PBE0-D3(BJ) on r²SCAN+rVV10 geometries gives the reaction Si-O + H2S → Si-SH + H-O of one molecule with one Si-O bond in borophosphosilicate glass with a 3:2:14 molar ratio of boron to phosphorus to silicon (model composition Si28B6P4O75) (at one 1.66 Å bond selected for a low transition-state energy, attacked Si coordinated by 4 O, leaving O by 1 P and 1 Si, Si–O–P angle 123°) (remark: the glass is a bond-switching model) a computed E_g(Γ) before the molecule arrives of 7.81 eV, a computed Γ-point band gap of the supercell in the pre-reaction complex of 5.96 eV, a computed gamma-point energy gap of the simulation cell at the TS geometry of 7.31 eV and a computed zone-center band gap of the reacted supercell of 6.70 eV.